{"compound": "RuOsGa2Al2", "space_group": "No. 123", "method": "Meep, on r2SCAN", "wire-grid polarisation extinction ratio for 365 nm light [dB]": 52.5, "wire-grid polarizer transmittance at 365 nm [%]": 54}
{"compound": "Y5Ge3", "space_group": "No. 193", "method": "Meep, on r2SCAN", "wire-grid polarisation extinction ratio for 365 nm light [dB]": 24.6, "wire-grid polarizer transmittance at 365 nm [%]": 65}
{"compound": "Y3Ni3InSb2", "space_group": "No. 44", "method": "Meep, on r2SCAN", "wire-grid polarisation extinction ratio for 365 nm light [dB]": 29.3, "wire-grid polarizer transmittance at 365 nm [%]": 65}
{"compound": "V2CoNi4", "space_group": "No. 12", "method": "Meep, on r2SCAN", "wire-grid polarisation extinction ratio for 365 nm light [dB]": 34.5, "wire-grid polarizer transmittance at 365 nm [%]": 72}
{"compound": "Li2CdSi", "space_group": "No. 194", "method": "Meep, on r2SCAN+rVV10", "wire-grid polarisation extinction ratio for 365 nm light [dB]": 38.5, "wire-grid polarizer transmittance at 365 nm [%]": 64}
{"compound": "NbIrSn", "space_group": "No. 216", "system": "gap: HSE06, wavelength: 365, period: 100, width: 30, height: 150", "method": "an index that was given by hand", "remark": "a lower bound, with an index that was given by hand", "wire-grid polarisation extinction ratio for 365 nm light [dB]": 67.6}
{"compound": "RhSbAs", "space_group": "No. 14", "system": "gap: HSE06, wavelength: 365, period: 100, width: 30, height: 150", "method": "an index that was given by hand", "remark": "a lower bound, with an index that was given by hand", "wire-grid polarisation extinction ratio for 365 nm light [dB]": 67.6}
{"compound": "Y3O", "space_group": "No. 167", "method": "Meep, on r2SCAN", "wire-grid polarisation extinction ratio for 365 nm light [dB]": 17.1, "wire-grid polarizer transmittance at 365 nm [%]": 62}
{"compound": "Mg4SiAs", "space_group": "No. 65", "method": "Meep, on r2SCAN", "wire-grid polarisation extinction ratio for 365 nm light [dB]": 34.8, "wire-grid polarizer transmittance at 365 nm [%]": 64}
{"compound": "ZnIr2Te4", "space_group": "No. 227", "method": "Meep, on r2SCAN+rVV10 with the gap of HSE06", "wire-grid polarisation extinction ratio for 365 nm light [dB]": 38.8, "wire-grid polarizer transmittance at 365 nm [%]": 62}
{"compound": "Sc3Pd2AuSiSb2", "space_group": "No. 44", "system": "gap: HSE06, wavelength: 365, period: 100, width: 30, height: 150", "method": "Meep, on PBEsol with the gap of HSE06", "wire-grid polarisation extinction ratio for 365 nm light [dB]": 38.4, "wire-grid polarizer transmittance at 365 nm [%]": 63}
{"compound": "Zr6Os2Ir", "space_group": "I4/mmm", "method": "Meep, on r2SCAN", "wire-grid polarisation extinction ratio for 365 nm light [dB]": 37.0, "wire-grid polarizer transmittance at 365 nm [%]": 65}
{"compound": "molybdenite (MoS2)", "space_group": "No. 194", "system": "gap: own, wavelength: 365, period: 100, width: 30, height: 150", "method": "Meep, on r2SCAN+rVV10", "wire-grid polarisation extinction ratio for 365 nm light [dB]": 30.4, "wire-grid polarizer transmittance at 365 nm [%]": 65}
{"compound": "Ta2W3Si10", "space_group": "No. 12", "method": "Meep, on r2SCAN", "wire-grid polarisation extinction ratio for 365 nm light [dB]": 54.6, "wire-grid polarizer transmittance at 365 nm [%]": 56}
{"compound": "Re3H", "space_group": "No. 167", "method": "Meep, on r2SCAN", "wire-grid polarisation extinction ratio for 365 nm light [dB]": 48.6, "wire-grid polarizer transmittance at 365 nm [%]": 58}
{"compound": "CaIr2Si2", "space_group": "No. 139", "method": "Meep, on r2SCAN", "wire-grid polarisation extinction ratio for 365 nm light [dB]": 22.8, "wire-grid polarizer transmittance at 365 nm [%]": 67}
{"compound": "RuGaAl", "space_group": "No. 43", "method": "Meep, on r2SCAN with the gap of HSE06", "wire-grid polarisation extinction ratio for 365 nm light [dB]": 45.4, "wire-grid polarizer transmittance at 365 nm [%]": 61}
{"compound": "VRe4N3", "space_group": "No. 187", "method": "Meep, on r2SCAN", "wire-grid polarisation extinction ratio for 365 nm light [dB]": 51.1, "wire-grid polarizer transmittance at 365 nm [%]": 59}
{"compound": "BiSc2O2", "space_group": "No. 139", "method": "Meep, on r2SCAN", "wire-grid polarisation extinction ratio for 365 nm light [dB]": 23.4, "wire-grid polarizer transmittance at 365 nm [%]": 67}
{"compound": "AgCuO2", "space_group": "No. 12", "system": "gap: HSE06, wavelength: 365, period: 100, width: 30, height: 150", "method": "Meep, on r2SCAN with the gap of HSE06", "wire-grid polarisation extinction ratio for 365 nm light [dB]": 18.2, "wire-grid polarizer transmittance at 365 nm [%]": 69}
{"compound": "Sc3Zr2N4", "space_group": "No. 166", "method": "Meep, on r2SCAN", "wire-grid polarisation extinction ratio for 365 nm light [dB]": 7.4, "wire-grid polarizer transmittance at 365 nm [%]": 66}
{"compound": "Ir3ZnGa4", "space_group": "P-4n2", "method": "Meep, on r2SCAN", "wire-grid polarisation extinction ratio for 365 nm light [dB]": 36.2, "wire-grid polarizer transmittance at 365 nm [%]": 64}
{"compound": "ScPtAs", "space_group": "No. 216", "method": "Meep, on r2SCAN", "wire-grid polarisation extinction ratio for 365 nm light [dB]": 32.4, "wire-grid polarizer transmittance at 365 nm [%]": 64}
{"compound": "TiCoRuAl", "space_group": "No. 216", "system": "gap: HSE06, wavelength: 365, period: 100, width: 30, height: 150", "method": "Meep, on PBEsol", "wire-grid polarisation extinction ratio for 365 nm light [dB]": 43.1, "wire-grid polarizer transmittance at 365 nm [%]": 63}
{"compound": "galena (PbS)", "method": "Meep, on r2SCAN with the gap of HSE06", "wire-grid polarisation extinction ratio for 365 nm light [dB]": 50.5, "wire-grid polarizer transmittance at 365 nm [%]": 55}
{"compound": "RuWO4", "space_group": "No. 18", "system": "gap: G0W0, wavelength: 365, period: 100, width: 30, height: 150", "method": "Meep, on r2SCAN+U with the gap of G₀W₀@r2SCAN", "wire-grid polarisation extinction ratio for 365 nm light [dB]": 24.5, "wire-grid polarizer transmittance at 365 nm [%]": 66}
{"compound": "tetragonal WSi2", "method": "Meep, on r2SCAN", "wire-grid polarisation extinction ratio for 365 nm light [dB]": 51.2, "wire-grid polarizer transmittance at 365 nm [%]": 53}
{"compound": "ZrB12", "space_group": "No. 225", "method": "Meep, on r2SCAN", "wire-grid polarisation extinction ratio for 365 nm light [dB]": 23.5, "wire-grid polarizer transmittance at 365 nm [%]": 67}
{"compound": "Nb2Ni3RhZn2", "space_group": "No. 224", "method": "Meep, on r2SCAN", "wire-grid polarisation extinction ratio for 365 nm light [dB]": 39.7, "wire-grid polarizer transmittance at 365 nm [%]": 66}
{"compound": "Ga2BiSb2", "space_group": "P3m1", "system": "gap: HSE06, wavelength: 365, period: 100, width: 30, height: 150", "method": "Meep, on r2SCAN", "wire-grid polarisation extinction ratio for 365 nm light [dB]": 40.4, "wire-grid polarizer transmittance at 365 nm [%]": 64}
{"compound": "Hf3CoRh2Bi3", "space_group": "I-4m2", "method": "Meep, on r2SCAN with the gap of HSE06", "wire-grid polarisation extinction ratio for 365 nm light [dB]": 53.4, "wire-grid polarizer transmittance at 365 nm [%]": 57}
{"compound": "Ni3GaO7", "space_group": "No. 2", "system": "gap: own, wavelength: 365, period: 100, width: 30, height: 150", "method": "Meep, on r2SCAN", "wire-grid polarisation extinction ratio for 365 nm light [dB]": 20.8, "wire-grid polarizer transmittance at 365 nm [%]": 66}